According to MGGAC, an atomically thin sheet of ordered InTe0.5Se0.5 [Cm, monoclinic] (1-layer-thick film) (remark: doubtful) has an ionization potential (IP) of 5.9 eV.